First-principles data

Crystal  System  Method  Remark  Result
interstitial N near the interface of amorphous Al2O3 on amorphous InGaZn4O7  1.7 Å into the amorphous InGaZn4O7 from interface 1, bonded to 1 Al + 2 O at charge +3, bonded to 1 O + 3 Zn at charge -1  TASK  one site in one model; a metastable level in HSE06; its depth differs with its charge; the same calculation in HSE06 missed its lab check  transition level above valence band of amorphous InGaZn4O7 (+1/0) 1.15 eV
C on O's site near the interface of amorphous HfO2 on amorphous InGaZn4O7  3.7 Å into the amorphous InGaZn4O7 from interface 1  TASK  one site in one model; one charge is only metastable; includes a wider rearrangement of the stack; an unsure charge correction; the same calculation in HSE06 missed its lab check  transition level above valence band of amorphous InGaZn4O7 (+5/+4) -2.64 eV